Computed values

RPBE//rev-vdW-DF2 gives MoCl₅* → MoCl₄* + Cl* on Mo(110) precovered with 5.3 H/nm² (1.12 nm² of surface per periodic cell) (remark: it may split as it lands; further bonds break past the saddle; the top lies below the separated reactants or products) an activation barrier relative to the adsorbed reactant of -0.02 eV.
rev-vdW-DF2 gives the reaction Cu(hfac)2* → Cu(CF3C(O)CC(CF3)O)(hfac)* + H* on Al-terminated θ-CuAl2(001) (hfac: hexafluoroacetylacetonate) (remark: this method missed its lab check; the surface itself rearranges; it probably has a faster way to split) an activation barrier relative to the adsorbed reactant of 2.24 eV and an ETS − E(gas-phase reactant) of -3.92 eV.
rev-vdW-DF2 gives the reaction CCHC(O)CHC* → CCHCO* + CHC* on Ru(0001) (remark: this method missed its lab check) an activation barrier relative to the adsorbed reactant of 1.13 eV.
optB88-vdW//rev-vdW-DF2 predicts that the reaction AlH(Cp)* → AlH* + (Cp)* on Al/Co-terminated CoAl(110) (remark: the same calculation in rev-vdW-DF2 missed its lab check) has an activation barrier relative to the adsorbed reactant of 0.63 eV.
RPBE//rev-vdW-DF2 gives ring-opening reaction of cyclo[C(CH₃)(O)CHCHCHCH]* to adsorbed CH₃C(O)CHCHCHCH over Ir(111) an activation barrier relative to the adsorbed reactant of 0.75 eV.
RPBE//rev-vdW-DF2 gives Al(CH₃)Cl* → Al(CH₃)* + Cl* on Rh(211) an activation barrier relative to the adsorbed reactant of 0.16 eV.
RPBE//rev-vdW-DF2 predicts that bond scission in CH₃NCH* giving CH₃N* and CH* on C49-TiSi₂(021) terminated by Si atoms (lattice constants a < c < b) has an activation barrier relative to the adsorbed reactant of 0.91 eV.
r²SCAN+rVV10//rev-vdW-DF2 predicts that Ti(NH₂)F₄* → Ti(NH)F₄* + H* on N/Ti-terminated TiN(100) (remark: the same calculation in rev-vdW-DF2 missed its lab check) has an activation barrier relative to the adsorbed reactant of 1.32 eV.
rev-vdW-DF2 gives SiClCH₃* dissociation to SiCH₃* + Cl* over the hexagonal MoSi₂(10-11) surface with Si termination (remark: this method missed its lab check; the saddle has no imaginary mode on a rigid slab; the surface itself rearranges) an activation barrier relative to the adsorbed reactant of 0.12 eV.
rev-vdW-DF2 gives CH₃CCH₃* → CH₃CCH₂* + H* on W(110) (remark: this method missed its lab check) an activation barrier relative to the adsorbed reactant of 0.02 eV.
optB88-vdW//rev-vdW-DF2 gives CH₃CH(ads) → CH₃(ads) + CH(ads) on RuAl(100) with Al termination (remark: the same calculation in rev-vdW-DF2 missed its lab check) an activation barrier relative to the adsorbed reactant of 1.59 eV.
r²SCAN+rVV10//rev-vdW-DF2 predicts that CH₂CNH* → CH₂CN* + H* on Ni/Si-terminated NiSi(111) (remark: the same calculation in rev-vdW-DF2 missed its lab check; the surface itself rearranges) has an activation barrier relative to the adsorbed reactant of 1.30 eV and an ETS − E(gas-phase reactant) of -1.68 eV.
RPBE//rev-vdW-DF2 gives the reaction MoOBr3* → MoBr3* + O* on Mo/N-terminated β-Mo2N(001) (remark: a much lower path may exist; a reactant or product has no intact minimum) an activation barrier relative to the adsorbed reactant of 1.65 eV.
RPBE//rev-vdW-DF2 predicts that the elementary step CH₃F* → CH₃* + F* on the Al-terminated (110) surface of γ-TiAl (remark: may include the slab's own magnetism; the program warned about an electronic state) has an activation barrier relative to the adsorbed reactant of 0.54 eV and an ETS − E(gas-phase reactant) of 0.58 eV.
r²SCAN+rVV10//rev-vdW-DF2 predicts that the reaction NiCp(NO)* → Ni(NO)* + (Cp)* on Al/Ni-terminated NiAl(110) (remark: the same calculation in rev-vdW-DF2 missed its lab check) has an activation barrier relative to the adsorbed reactant of 1.82 eV and an ETS − E(gas-phase reactant) of -0.69 eV.
RPBE//rev-vdW-DF2 gives SiHCH₃* → SiCH₃* + H* on the Si-terminated TaSi₂(10-12) surface (remark: the surface itself rearranges) an activation barrier relative to the adsorbed reactant of 0.05 eV.
r²SCAN+rVV10//rev-vdW-DF2 gives MoF₄* → MoF₃* + F* on the Si-terminated Mo₅Si₃(110) surface (remark: the same calculation in rev-vdW-DF2 missed its lab check; the saddle is mainly another motion than the bond's breaking; further bonds break past the saddle) an activation barrier relative to the adsorbed reactant of 0.06 eV.
rev-vdW-DF2 predicts that the reaction Sc(CH3NC(CH3)NCH2)(Me-amd)* → Sc(Me-amd)* + CH3NC(CH3)NCH2* on Al/Sc-terminated Al3Sc(111) (Me-amd: N,N'-dimethylacetamidinate) (remark: this method missed its lab check) has an activation barrier relative to the adsorbed reactant of 0.91 eV.
r²SCAN+rVV10//rev-vdW-DF2 predicts that the reaction CH₃CCH* → CH₂CCH* + H* on Ru/Si-terminated CsCl-type RuSi(110) (remark: the same calculation in rev-vdW-DF2 missed its lab check) has an activation barrier relative to the adsorbed reactant of 0.67 eV and an ETS − E(gas-phase reactant) of -1.23 eV.